[sX-LDA] CaIn₂PbBr₆ in R3, uniaxial ε_[0001] = +3%, ε⊥ = 0: computed Eg^dir = 3.506 eV
[GW (G₀W₀@r2SCAN)] H in Pa3̄, at 4 GPa: computed Eg^dir = 14.72 eV; vs lab value: H2 (solid, P63/mmc) at ambient pressure: band gap 15.0 eV (solid molecular hydrogen)
[HSE] BAlAs₂ in Pmm2, biaxially strained by +3% in the (001) plane, cell otherwise fixed: computed Eg^dir = 0.923 eV, ΔE vs. the undeformed cell = 21.91 meV per atom, direction-averaged in-plane stress σip (positive for tension) = 6.149 GPa
[HSE] Ga₆P₂As₃Sb in P4̄m2, +1% isotropic strain within the (001) plane: computed Eg^dir = 1.198 eV, ΔE vs. the undeformed cell = 1.753 meV per atom, direction-averaged in-plane stress σip (positive for tension) = 1.210 GPa